Calculated properties

the reaction BF* + H* → HF* + B* on Ru(0001) was studied in optB88-vdW//rev-vdW-DF2 (remark: not checked against measurements), where its ΔE_rxn (species adsorbed separately) equals 2.11 eV.
Within RPBE//rev-vdW-DF2, the reaction Mo((CH3)3CN)2Cl2* + B* → Mo((CH3)3CN)2Cl* + BCl* on Mo(110) (remark: this method puts whole depositions too far uphill) is found to have a ΔE_rxn (species adsorbed separately) of 0.32 eV.
Within rev-vdW-DF2//r2SCAN+rVV10, the reaction O-[C4H12NSi]* + HfCp2Me2 → O-Hf(C5H5)2Me* + [C4H12NSi]Me (HfCp2Me2 = bis(cyclopentadienyl)dimethylhafnium) at a full inhibitor layer of bis(dimethylamino)dimethylsilane (bound by SiMe2(NMe2)2 + H* → SiC4H12N* + C2H7N; 2.1 per nm²), less one molecule per cell, on a-SiO2 with a surface OH coverage of 4.1 per nm² (surface cell area 1.45 nm²) (remark: not checked against measurements; one patch of a glass that a learned potential made; the reference layer relaxed to a lower form; the slab has a lower form) is found to have a reaction energy before product desorption, relative to the separated reactants of -0.25 eV and a reaction energy between isolated reactants and isolated products of -0.29 eV.